Computed values

Nd$_3$YAl$_4$O$_{12}$ (space group R-3c) | HSE06 | formation enthalpy -3.40 eV atom⁻¹